formula  symmetry  case  method  remark  result
the reaction AlH3(N(CH3)3)* → AlH3* + N(CH3)3* on Al/Ni-terminated NiAl(110) precovered with 1.2 iPr-dad per nm²  -  1.64 nm² cell, iPr-dad: 1,4-diisopropyl-1,4-diazabutadiene  RPBE//rev-vdW-DF2  the barrier may be too high, as the path starts above the reactants' lowest state; the clean surface's cell may differ in width; the clean surface's value is doubtful  ETS(covered) − ETS(clean), both relative to the gas phase 1.06 eV
GaN  -  pair made of Ga-site Sn and Ga-site Zn (SnGa–ZnGa), charge 0, atom: Sn with 4 N at 2.02 to 2.05 Å, part of the defect  PBEsol ΔSCF on r²SCAN geometries  such values missed their lab check, which had only other elements  Sn 3d binding energy minus that of tin substituting for gallium in charge state +1 -0.48 eV
amorphous In-Ga-Zn-O (In:Ga:Zn = 1:4:1)  -  O atom (bonded to 2 In, 1 Ga and 1 Zn; 3.77 Å from the defect) at an O vacancy holding one H (charge -1; as H on metal; the missing O was bonded to 2 Ga; nearest metals Ga at 1.9 Å, Ga at 2.3 Å, Zn at 2.6 Å, Ga at 2.9 Å and Zn at 3.0 Å)  LAK on r²SCAN geometries  such values missed their lab check; a learned potential made the glass; metals trap two of the electrons, and in HSE06 such forms are almost never as stable as charge +1  ¹⁷O quadrupolar coupling constant C_Q -2.73 MHz
WOCl4_ad on the Si termination of tetragonal WSi2(112) already bearing I adatoms at an areal density of 5.6 nm⁻²  -  slab cell with a surface area of 1.24 nm²  r²SCAN+rVV10//rev-vdW-DF2  the same calculation in rev-vdW-DF2 missed its lab check on clean surfaces; the surface itself rearranges; the layer rearranges into a higher form than its reference, and a lower one may exist; an adsorbed state may be short-lived; the layer has a lower arrangement that the search missed; may include a further rebuilding of the surface; the clean surface was searched harder than the layer; it binds differently on the clean surface  weakening of adsorption relative to the clean surface (positive if weaker) 1.55 eV
Si-N bond-breaking reaction in wet etching of silicon nitride (modeled as a Si(NHSiH3)(NH2)2-NHSiH3 cluster) by aqueous OH⁻ with N(CH3)4⁺  -  microsolvated by 3 additional H2O, c(preassociated etchant) = 1 mol/L, associative path  LC-ωPBE-D3(BJ)/SMD//B3LYP-D4  this method missed its lab check; the change with temperature is unreliable; ωB97M-V's Si-N barriers are far below those from measured etch rates  log10 of the pseudo-first-order Eyring rate constant per bond in s⁻¹ at 80 °C and 1 mol/L preassociated etchant 3.3
α-Al2O3  R-3c  Al-site vanadium, charge +1, spin 1/2, about C1 symmetry, nucleus: V with 6 O at 1.80 to 2.00 Å, part of the defect and with the most spin  HSE06  transition-metal guests' couplings missed their lab check; the orbital term is left out, and may be large  isotropic hyperfine constant a_iso of vanadium-51 -121 MHz; axial anisotropy (A∥ − A_iso)/2 of the ⁵¹V hyperfine tensor -112 MHz
interstitially incorporated Ag in amorphous LaAlO3  -  q = 0, average of the lowest-energy sites of the cells  r2SCAN  a learned potential made the glass  net atomic charge of Ag from Bader analysis 0.04 e; net spin moment 1 μB
reaction Si3H8* → SiH3SiH2SiH2* + H* on Ni/Si-terminated NiSi(111) with 1.9 dmap (1-dimethylamino-2-propoxide) per nm² preadsorbed  -  1.54 nm² cell, dmap: 1-dimethylamino-2-propoxide  RPBE//rev-vdW-DF2  the layer rearranges into a lower form than its reference; the layer has a lower arrangement that the search missed; getting through the layer probably has a higher barrier; no saddle, as the path falls straight to the products  energy of the highest point on the proposed reaction path with respect to the isolated adsorbed products 1.82 eV
amorphous In-Ga oxide (In:Ga = 1:1)  -  Ga atom (bonded to 4 O; 3.10 Å from the defect) at an O vacancy with one H 3.7 Å away (charge -1; as H on metal; the missing O was bonded to 1 In and 2 Ga; the metals nearest to the vacant site are In at 1.5 Å, In at 2.0 Å, In at 2.4 Å, In at 3.3 Å and Ga at 3.3 Å)  r2SCAN  such values missed their lab check; a learned potential made the glass; it may ionize in a larger cell; metals trap two of the electrons, and in HSE06 such forms are almost never as stable as charge +1  C_Q (e²qQ/h) of ⁷¹Ga -8.7 MHz; asymmetry ηQ of the quadrupole coupling tensor 0.80
rutile SnO2  P42/mnm  Hg on Sn's site, net spin 1 μB at charge -1 and 0 μB at charge -2  HSE06  such values missed their lab check  full width at half maximum of the emission band at 0 K for hole capture at charge -2 0.44 eV
reactant complex of the gas-phase ligand exchange Ru(acac)3 + BH3 → RuH(acac)2 + BH2OC(CH3)(CHC(CH3)(O))  -  doublet; acac: acetylacetonate  PBE0-D3(BJ)//ωB97X-D3(BJ)  not checked against measurements  ΔH(298 K) relative to separated reactants -75.0 kJ mol⁻¹
(100) surface of Si0.5Ge0.5, reconstructed p(2×2) with buckled dimers and initially bare, after adsorbing 3.3 H per square nanometre  -  removal of one surface atom as SiH4(g), 1.23 nm² slab cell  RPBE//r²SCAN+rVV10  not checked against measurements; an upper bound; one random arrangement of the alloy  removal energy of the most easily removed site found, with surface species providing any ligands 3.31 eV
single Co adatom on one pseudomorphic layer of Cu grown on Rh(111)  -  -  RPBE  not checked against measurements; the added element's arrangement is assumed  minimum activation energy for surface diffusion by hopping 0.070 eV; energy barrier for the exchange mechanism with a surface atom 0.558 eV
CuAu-type In0.5Ga0.5As  -  Ga-site Ag (AgGa), alternating In and Ga (001) planes (real alloy largely random), charge state -2  r2SCAN  such values missed their lab check; one k-point can split like atoms by about 0.3 eV  average change in arsenic 3d binding energy from its perfect-crystal value for 4 atoms 2.5 Å from the defect center (initial-state approximation) -0.88 eV
amorphous In-Ga-Zn-O (In:Ga:Zn = 2:3:1)  -  O atom (bonded to 3 Ga; 3.82 Å from the defect) at an O vacancy (charge +2; the missing O was bonded to 1 In, 1 Ga and 1 Zn; nearest metals Zn at 2.3 Å, In at 2.4 Å, Ga at 2.6 Å, In at 3.0 Å and In at 3.2 Å)  HSE06 on r²SCAN geometries  such values missed their lab check; a learned potential made the glass; includes a lasting rearrangement of the glass  ¹⁷O quadrupolar coupling constant C_Q 5.14 MHz
Si  -  pair made of an interstitial N atom and an interstitial O atom (N_i–O_i), M_tot = 0 μ_B at q = +1, M_tot = 1 μ_B at q = 0  DD-r²SCAN  one charge is never the lowest (negative U); such values missed their lab check  E_abs for electron photoemission to the conduction band from q = 0 (vertical) 0.92 eV; vertical emission energy for radiative capture of a hole by the defect in charge state 0 0.23 eV